Calculated properties

| formula | space group | system | functional | result |
|---|---|---|---|---|
| CsCl-type CoAl | - | at 10 GPa | revPBE | atomic volume 11.2 Å³/atom |
| CoMn | P-6m2 | - | SevenNet-l3i5 (machine-learned potential) | heat of formation -0.07 eV atom⁻¹ |